A neutral Pd monovacancy in Al₃Pd (space group Pnma) (32-site supercell) was studied in SCAN+rVV10, where its N(E) within ~0.4 eV of EF equals 0.294 states/eV per atom.

CuMg₂Sc(100) (space group I4/mmm) (4.5 Å thick film) was studied in r²SCAN, where its N(E) within ~0.2 eV of EF equals 0.758 states/eV per atom.

CaS₂Sr (space group I4₁/amd) was studied in MACE-MPA-0 (machine-learned potential), where its E_form equals -2.1 eV/atom.

Within HSE, Cd substituting for Mg in half-Heusler MgNiSb (space group F-43m) (12.5% Cd) is found to have a N(E) within ~0.4 eV of EF of 0.361 states/eV per atom.

Within PET-MAD-S 1.6+D3(BJ) (machine-learned potential), AgBSe₂(110) (space group I4̄2d) (8.0 Å thick film) is found to have a surface energy of 0.4 J/m2.

Cu₂Ge₂Pr(100) (space group I4/mmm) (4.1 Å thick film) was studied in GGA-PBEsol, where its N(E) within ~0.2 eV of EF equals 1.739 states/eV per atom, its degree of spin polarisation around EF equals 74.03 % and its maximum local spin moment equals 2.092 Bohr magnetons.

Within r²SCAN, MgRhRuZr(110) (space group F4̄3m) (4.5 Å thick film) is found to have a surface energy of 1.9 J/m2.

FeNi₄ (space group C2/m) was studied in PET-OMat-S (machine-learned potential), where its cell volume per atom equals 11 Å³/atom.

Bi₄Ni(100) (space group P4/nbm) (13.0 Å thick film) was studied in r²SCAN, where its work function equals 4.0 eV.

Nb₂O₆S₂TiV (space group Amm2) was studied in GGA-PBEsol, where its E_form equals -2.2 eV/atom.

SiTi₅(101̄0) (space group R32) (4.3 Å thick film) was studied in GGA-PBEsol, where its N(E) within ~0.2 eV of EF equals 1.294 states/eV per atom.

KNaPdSe₂(110) (space group Cmc2₁) (10.7 Å thick film) was studied in HISS, where its CBM depth below vacuum equals 3.6 eV.

Within PET-OMat-S (machine-learned potential), the (11-20) surface of BaCuZn2 (space group R3m) (8.6 Å film) is found to have a surface energy of 0.6 J/m2.

Within HSE, a neutral Te monovacancy (next to 2 Hg and 2 Zn) in HgMg₂Te₅Zn₂ (space group Imm2) (30-atom host supercell, chemical potentials taken from the elemental phases) is found to have a formation energy of 1.9 eV.

BaGe₂Mg₂(100) (space group I4/mmm) (9.2 Å thick film) was studied in HSE, where its work function equals 3.0 eV.

A (010) surface slab of AsAuTe (about 8 Å thick, orientation given in the ordered crystal's axes, with phosphorus in place of the outermost arsenic) was studied in HSE03, where its calculated energy gap equals 0.0 eV.

Within r2SCAN+SOC, VMo8 (space group I4/mmm) is found to have a N(E) within ~0.2 eV of EF of 0.513 states/eV per atom.

Within HSE, a N substitutional on S (site 2 of 3) in Hf₄MgS₈ (space group C2/m) (1-in-16 replacement) is found to have a N(E) within ~0.4 eV of EF of 0.265 states/eV per atom.

A neutral Ge monovacancy (site 2 of 9) in Ge₉Si₆Sn (space group R3m) (48-atom host supercell, chemical potentials taken from the elemental phases) was studied in r²SCAN (remark: doubtful), where its formation energy equals 3.1 eV.

ScHfIrCu (space group F-43m) was studied in SevenNet-0 (machine-learned potential), where its cell volume per atom equals 17 Å³/atom.

Neutral antisite vanadium on the Sc sublattice in B₈ScV₃ (space group P6/mmm) (48-site supercell) was studied in HSEsol, where its N(E) within ~0.4 eV of EF equals 0.280 states/eV per atom.

Within r2SCAN-L, a Br substitutional on I in IMo₃S₃ (space group R3̄) (1-in-4 replacement) is found to have a N(E) within ~0.4 eV of EF of 0.601 states/eV per atom.

Within EAM (force field), PdPb4 (space group Ccce) is found to have a cell volume per atom of 29 Å³/atom.

SrMgAu2Ga2 (space group P-3m1) was studied in GGA-PBEsol, where its bulk modulus B equals 70 GPa.